formula & symmetry & theory & absorption of a small sphere in water (400 to 700 nm) [μm²/μm³] & absorption of a small sphere in water (700 to 1350 nm) [μm²/μm³] \\
\hline
ruthenium silver phosphide RuAgP & P4/nmm & r²SCAN & 14 & 2.8 \\
niobium antimonide NbSb2 & C2/m & r²SCAN & 7.3 & 2.8 \\
TiRhAuZn & P4mm & r²SCAN & 14 & 4.6 \\
Sc-Co-Rh compound Sc2Co3Rh & P63/mmc & r²SCAN & 11 & 4.5 \\
Y6P2Te3Se & C2/m & r²SCAN+rVV10 & 15 & 16 \\
niobium iron boride Nb7Fe3B8 & P6/mmm & r²SCAN & 12 & 4.1 \\
La5As4Se & Immm & r²SCAN+rVV10 & 9.9 & 2.8 \\
Cu-Zn compound Cu5Zn4 & I4/mmm & r²SCAN & 23 & 0.48 \\